Simulation summary

CaMnGeO5 (C2/c) by r²SCAN+U -> calculated density 4.50 g/cc, energy relative to competing phases 11 meV/atom
orthorhombic Sm3Pd3Ga8 (Immm, orthorhombic) by r2SCAN (remark: 4f moments left out) -> magnetic moment per atom 0.0 Bohr magnetons per atom
cubic ordered Hg0.125Cd0.875Te (F-43m, cubic), (1 1 0) slab by r2SCAN (remark: on the CdTe side of (110), next to Hg and Te) -> ΔE‡_diss from H2(g) (r²SCAN) 1.42 eV, transition-state energy E_TS for dissociative adsorption of H2 (r²SCAN) 1.42 eV
monoclinic Nb2Mo3O14 (Cm, monoclinic) by HSE06 -> theoretical minimum direct band gap 3.61 eV, theoretical E_g (with SOC) 3.11 eV
tetragonal Ca8Sn (I4/mmm, tetragonal), face: (0 0 1) by a learned potential, on slabs that it relaxed and DFT didn't -> area-weighted surface energy of the Wulff shape (MLIP-relaxed slabs, no DFT relaxation) 0.52 J/m^2, percentage area of the dominant form in the equilibrium habit, from slabs optimised with a machine-learned interatomic potential and not DFT 32 %, flatness of the Wulff construction from slabs optimized with a machine-learned interatomic potential and not with DFT 1, elongation of the Wulff construction from slabs optimized with a machine learning interatomic potential but not with DFT 1.14, sphericity Ψ of the Wulff construction from slabs optimized with a machine-learned interatomic potential and not with DFT 0.95, area fraction of {001} facets in the Wulff shape (MLIP-relaxed slabs, no DFT relaxation) 8 %
triclinic Ba2Ca3Si2N6 (P-1, triclinic) by r²SCAN+U ΔSCF, scaled to measurement -> estimated position of the lowest-energy 4f–5d absorption of trivalent cerium 1.65 eV
orthorhombic LiF (Pnma, orthorhombic) by HSE06 -> theoretical minimum direct band gap 9.93 eV; vs experiment: LiF (Fm-3m): band gap 13.6 eV (direct, at zone centre)
tetragonal YNb2Pd9 (I4/mmm, tetragonal) by r2SCAN -> G 74 GPa, elastic modulus 196 GPa